Simulation summary

- adsorbed CH₃CH₂OH on Mo(110): rev-vdW-DF2 zero-point energy change on adsorption (ΔZPE) 0.03 eV, q_Bader(ads) -0.06 e, adsorption-induced work function change at a coverage of one adsorbate per 1.12 nm² -0.90 eV, highest harmonic wavenumber of the adsorbate 3341 cm⁻¹
- cyclic adsorbate CH(SiH₃)CHCHCHCH on the Si termination of hexagonal MoSi₂(10-11): rev-vdW-DF2 zero-point energy change on adsorption (ΔZPE) 0.03 eV, q_Bader(ads) -1.07 e, adsorption-induced work function change at a coverage of one adsorbate per 1.07 nm² -0.50 eV, highest harmonic wavenumber of the adsorbate 3106 cm⁻¹
- cyclo[C(CH(CH3)2)CH2CH2C(CH3)CHCH] adsorbed on Ru(10-15): rev-vdW-DF2 zero-point energy change on adsorption (ΔZPE) -0.08 eV, q_Bader(ads) -0.26 e, adsorption-induced work function change at a coverage of one adsorbate per 1.69 nm² -0.77 eV, highest harmonic wavenumber of the adsorbate 3040 cm⁻¹